Simulation summary

Compound	Space group	System	Functional	Remark	V/N [Å³/atom]
RbInP	C2/m	-	r2SCAN	-	29.2
V11Mo	Immm	-	PBEsol	-	13.1
Fe7Co	R-3m	-	PBEsol	-	10.9
NbMo2Pt2Al4	C222	at p = 4 GPa	HSE03	-	15.1
Ag2CdGeS3Se	Cm	-	HSEsol	-	23.1
VWMoPd	I4mm	-	PET-OMat-S (machine-learned potential)	-	15.2
MgCd3S3Se	Pmm2	-	MACE-MPA-0 (machine-learned potential)	-	20.9
CaMn2As2	P4/nmm	-	r2SCAN	not the ground state	20.7